We ran transition-state theory on ωB97M-V//r2SCAN+rVV10 on the reaction PH2(tBu) → C4H10P* + H* (by P-H scission, with the H going to the surface's O, opening one of the surface's Si-O bonds; PH2(tBu) = (tert-butyl)phosphine) on amorphous SiO2 with 4.1 OH/nm² (A = 1.45 nm², P = 10 Pa) (remark: r2SCAN+rVV10 missed its lab check on sticking probabilities; a lower path may exist; one patch of a glass that a learned potential made; the slab has a lower form; with estimated vibrations) and found that its Arrhenius activation energy of the surface reaction starting from the adsorbed state at 250 °C is 2.70 eV, its decadic logarithm of the rate coefficient in s⁻¹ for reaction out of the adsorbed state at 250 °C is -14.8, its common logarithm of the rate coefficient for the reverse process (per second) at 250 °C is 0.1 and its log10 of forward reaction events per site per second at 250 °C, disregarding the reverse reaction is -20.2.